DFT results

| Formula | Space group | Theory | Remark | Mean electron effective mass [electron masses] |
|---|---|---|---|---|
| La3YO8 | Cm | AM05 | - | 0.74 |
| RbAgTe | P-6m2 | DFT-LDA | doubtful: the gap is so narrow that the bands may be inverted | 0.06 |